DFT results

crystal	space group	system	theory	result
tetragonal HfZrNi₂Ge₄	P4mm	-	HSE12	mean atomic volume 15.9 Å³/atom
K4ZnCdPbSn	Cm	-	PET-MAD-S 1.6 (machine-learned potential)	formation energy per atom -0.26 eV/atom
monoclinic RhPtAg	P2/m	(1+1) SL	revTPSS	calculated bandgap 0.00 eV
Hf4AgHgN2	P-3m1	2 + 2 superlattice	DFT (r2SCAN)	mean atomic volume 16.3 Å³/atom